tetragonal titanium niobium nickel silicide (TiNbNi<sub>2</sub>Si<sub>4</sub>) (space group P4mm, tetragonal) by r2SCAN meta-GGA → titanium 3d occupation number per atom 3.1, centre of gravity of the occupied Ti 3d states with respect to the Fermi energy -2.03 eV, niobium 4d occupation number per atom 4.6, centre of gravity of the occupied Nb 4d states with respect to the Fermi energy -2.75 eV, nickel 3d occupation number per atom 8.8, centre of gravity of the occupied Ni 3d states with respect to the Fermi energy -2.62 eV
tetragonal Y<sub>2</sub>CuIn intermetallic (space group P4/mmm, tetragonal) by r2SCAN meta-GGA → indium 5p occupation number per atom 2.4, centre of gravity of the occupied In 5p states with respect to the Fermi energy -2.08 eV
tetragonal strontium ruthenium platinum germanide (Sr<sub>2</sub>RuPt<sub>3</sub>Ge<sub>4</sub>) (space group P-4m2, tetragonal) by r2SCAN meta-GGA → germanium 4p occupation number per atom 2.9, centre of gravity of the occupied Ge 4p states with respect to the Fermi energy -3.66 eV
orthorhombic thorium americium arsenide (Th<sub>2</sub>AmAs<sub>3</sub>) (space group Immm, orthorhombic) by r2SCAN+rVV10 → thorium 6d occupation number per atom 2.6, thorium 5f occupation number per atom 0.5, centre of gravity of the occupied Th 5f states with respect to the Fermi energy -2.11 eV, americium 6d occupation number per atom 1.9, americium 5f occupation number per atom 6.7, centre of gravity of the occupied Am 5f states with respect to the Fermi energy -0.62 eV
Ba2AuSn3 (space group Fmmm) by r2SCAN meta-GGA → tin 5p occupation number per atom 3.3, centre of gravity of the occupied Sn 5p states with respect to the Fermi energy -2.34 eV
CaB4S7 (space group Pmn21) by r2SCAN meta-GGA → boron 2p occupation number per atom 2.4, sulfur 3p occupation number per atom 4.4, sulfur 3p band centre (filled states only, valence band top at zero) -3.13 eV
Ta2Nb4Au3C3 (space group C2/c) by r2SCAN meta-GGA → carbon 2p occupation number per atom 3.2, centre of gravity of the occupied C 2p states with respect to the Fermi energy -4.77 eV
monoclinic MnPO<sub>4</sub> (space group C2/c, monoclinic) by r2SCAN+U → manganese 3d occupation number per atom 4.9, manganese 3d band centre (filled states only, valence band top at zero) -3.20 eV, phosphorus 3p occupation number per atom 1.0, phosphorus 3p band centre (filled states only, valence band top at zero) -5.39 eV, oxygen 2p occupation number per atom 5.0, oxygen 2p band centre (filled states only, valence band top at zero) -3.12 eV
orthorhombic yttrium copper telluride (Y<sub>4</sub>CuTe) (space group Pnma, orthorhombic) by r2SCAN meta-GGA → yttrium 4d occupation number per atom 2.2, centre of gravity of the occupied Y 4d states with respect to the Fermi energy -1.65 eV, copper 3d occupation number per atom 9.6, centre of gravity of the occupied Cu 3d states with respect to the Fermi energy -3.41 eV, tellurium 5s occupation number per atom 1.6, centre of gravity of the occupied Te 5s states with respect to the Fermi energy -12.66 eV
hexagonal nickel aluminum germanide (NiAl<sub>6</sub>Ge<sub>2</sub>) (space group P-62m, hexagonal) by r2SCAN meta-GGA → nickel 3d occupation number per atom 8.9, centre of gravity of the occupied Ni 3d states with respect to the Fermi energy -3.22 eV, aluminum 3p occupation number per atom 2.0, centre of gravity of the occupied Al 3p states with respect to the Fermi energy -5.01 eV, germanium 4s occupation number per atom 1.3, centre of gravity of the occupied Ge 4s states with respect to the Fermi energy -9.01 eV
hexagonal Ba<sub>2</sub>Mg<sub>2</sub>Sb<sub>2</sub>O (space group P6<sub>3</sub>/mmc, hexagonal) by r2SCAN+rVV10 → barium 5p occupation number per atom 6.0, barium 5p band centre (filled states only, valence band top at zero) -13.05 eV, antimony 5s occupation number per atom 1.8, antimony 5s band centre (filled states only, valence band top at zero) -8.28 eV, antimony 5p occupation number per atom 4.9, antimony 5p band centre (filled states only, valence band top at zero) -1.32 eV
orthorhombic potassium niobium sulfide (K<sub>4</sub>Nb<sub>2</sub>S<sub>11</sub>) (space group Pca2<sub>1</sub>, orthorhombic) by r2SCAN+rVV10 → potassium 3p occupation number per atom 6.0, potassium 3p band centre (filled states only, valence band top at zero) -13.28 eV, niobium 4d occupation number per atom 3.9, sulfur 3p occupation number per atom 4.5, sulfur 3p band centre (filled states only, valence band top at zero) -2.69 eV